{"formula": "TiMn2Se4", "sg": "P-1", "xc": "r2SCAN", "volume [Å³ per atom]": 21.0}
{"formula": "ZnCu2SiSe2Te2", "sg": "Fmm2", "xc": "PET-OMAD-S (machine-learned potential)", "ΔHf [eV atom⁻¹]": -0.24}
{"formula": "Sc4As3Te", "sg": "Cmmm", "case": "point defect Lu_Sc (next to 5 As and 1 Te), 1 in 16", "xc": "MACE-MPA-0 (machine-learned potential)", "ΔE_sub [eV]": -0.18}
{"formula": "Al4Au8Y", "sg": "P-1", "xc": "r2SCAN-L", "mean density of states in a window of roughly ±0.4 eV centred on EF [states/eV per atom]": 0.341}
{"formula": "CrSeBr", "sg": "P3m1", "case": "2D form, 3 layers", "xc": "rVV10", "average distance from each atom to its closest neighbor [Å]": 2.555, "z_max − z_min of the atomic positions [Å]": 15.25, "mean interlayer spacing ⟨d⟩ [Å]": 6.136}
{"formula": "Bi2CuCs5(11-20) surface", "sg": "R-3m", "case": "6.4 Å film", "xc": "HSE06", "average distance from each atom to its closest neighbor [Å]": 3.241, "distance between the top and bottom atomic planes of the slab [Å]": 4.020, "minimum interatomic distance [Å]": 2.586}
{"formula": "Ni3PtFe2Mn4(110) surface", "sg": "P4mm", "case": "4.0 Å film", "xc": "PBEsol", "specific surface energy [J/m^2]": 2.34}
{"formula": "Ga3BN3P(11-20) surface", "sg": "P3m1", "case": "7.9 Å film", "xc": "r2SCAN+rVV10", "remark": "doubtful: it includes the strain energy of another functional's geometry", "specific surface energy [J/m^2]": 1.73}
{"formula": "Au3GaSn", "sg": "P21/m", "xc": "PBEsol", "volume [Å³ per atom]": 19.7}
{"formula": "BiTlNa2I6", "sg": "R3", "case": "neutral point defect V_Na (site 1 of 2), 30-atom cell", "xc": "MVS", "remark": "doubtful: the moment doesn't fit the electron count, so bands are partly filled on this k-mesh", "net spin magnetization integrated over the cell [μ_B]": 0.783, "largest local magnetic moment (spin contribution) [μ_B]": 0.227}
{"formula": "Zr2Ru3In", "sg": "P4/mmm", "case": "Au substituting for Ru (next to 6 Ru and 8 Zr), 1 in 12", "xc": "r2SCAN", "lattice parameter along the a axis [Å]": 3.281, "length of lattice vector c [Å]": 9.618, "average nearest-neighbor distance at the 14-coordinate dopant site [Å]": 3.046, "change in cell volume per atom [%]": 1.352}
{"formula": "Hg4S2SeTe", "sg": "Pmm2", "xc": "AM05", "calculated HOMO-LUMO gap [eV]": 0.000}
{"formula": "AlZnBa2", "sg": "R3m", "xc": "LDA", "mean density of states in a window of roughly ±0.2 eV centred on EF [states/eV per atom]": 1.204, "average Fermi velocity [10⁵ m/s]": 2.172}
{"formula": "Sc2Pt2Ga", "sg": "Immm", "case": "Si substituting for Ga, 1 in 6", "xc": "HSE06", "ΔE_sub [eV]": 0.11}
{"formula": "Ag2SiAs2", "sg": "I-42d", "case": "(110) surface, 9.6 Å film", "xc": "LDA", "CBM depth below vacuum [eV]": 4.28}
{"formula": "RuCoCuAl", "sg": "F-43m", "case": "Ni substituting for Ru, 1 in 8", "xc": "r2SCAN", "remark": "doubtful: it includes the strain energy of another functional's geometry", "ΔE_sub [eV]": -0.64}
{"formula": "Zn2HgS2Se", "sg": "R3m", "xc": "MACE-MPA-0 (machine-learned potential)", "bulk modulus [GPa]": 54}
{"formula": "GaNaPH", "sg": "Cmc21", "xc": "r2SCAN", "remark": "doubtful", "average electron effective mass [m_e]": 0.32}
{"formula": "RhCaSb2", "sg": "R3m", "xc": "PBEsol", "remark": "without LO-TO splitting", "highest optical phonon frequency at Γ [1/cm]": 205}
{"formula": "NiPdPtFe(100) surface", "sg": "I-4m2", "case": "5.7 Å film", "xc": "PBEsol", "average distance from each atom to its closest neighbor [Å]": 2.568, "distance between the top and bottom atomic planes of the slab [Å]": 3.832, "minimum interatomic distance [Å]": 2.517}
{"formula": "FeSi-type AlPt", "case": "point defect Mo_Al, 1 in 16", "xc": "HISS", "remark": "doubtful", "net spin magnetization integrated over the cell [μ_B]": 2.126}
{"formula": "SrFe2O6", "sg": "P-31m", "xc": "PBEsol", "remark": "not the ground state", "magnetic moment [μ_B/atom]": 0.67}
{"formula": "Fe2Ir2Mn2AlGa", "sg": "P-4m2", "xc": "r2SCAN", "volume [Å³ per atom]": 13.5}
{"formula": "Ga2TeS", "sg": "P-3m1", "xc": "r2SCAN+D3(BJ)", "average electron effective mass [m_e]": 0.21}